DFT results

formula	case	method	remark	result
amorphous InGaZnO4	Zn atom (bonded to 5 O; 3.68 Å from the defect) at interstitial H (charge -1; as H on metal; nearest metals In at 1.9 Å, In at 2.2 Å, Ga at 2.6 Å, Ga at 2.6 Å and Zn at 2.8 Å)	r²SCAN	such values missed their lab check; a learned potential made the glass; usually not the lowest form at this charge	⁶⁷Zn quadrupolar coupling constant C_Q 42.9 MHz; quadrupolar asymmetry 0.40
amorphous indium gallium zinc oxide with an atomic ratio of In:Ga:Zn = 1:1:2	Zn atom (neighbours O at 1.92, 2.00 and 2.06 Å; H at 1.65 Å; nearest metal Zn at 2.81 Å; 1.65 Å from the defect) at an O vacancy holding one H (charge +1; as H on metal; the missing O was bonded to 1 In and 2 Zn; nearest metals Zn at 1.8 Å, In at 2.0 Å, Zn at 2.8 Å, Zn at 2.9 Å and Zn at 3.0 Å)	LAK on r²SCAN geometries	such values missed their lab check; a learned potential made the glass	⁶⁷Zn quadrupolar coupling constant C_Q -21.5 MHz; quadrupolar asymmetry 0.23
amorphous indium gallium zinc oxide with an atomic ratio of In:Ga:Zn = 2:1:1	Zn atom (bonded to 4 O; 2.85 Å from the defect) at an O vacancy holding one H (charge +1; as H on metal; the missing O was bonded to 1 Ga and 2 Zn; nearest metals Ga at 1.9 Å, Zn at 2.0 Å, Zn at 2.8 Å, Zn at 3.0 Å and Zn at 3.3 Å)	HSE06 on r²SCAN geometries	such values missed their lab check; a learned potential made the glass	⁶⁷Zn quadrupolar coupling constant C_Q 20.3 MHz
amorphous indium gallium zinc oxide with an atomic ratio of In:Ga:Zn = 1:3:2	Zn atom (bonded to 4 O at 1.87 to 2.06 Å), defect-free, melt-quenched sample 3	LAK on r²SCAN geometries	such values missed their lab check; a learned potential made the glass	⁶⁷Zn quadrupolar coupling constant C_Q 27.1 MHz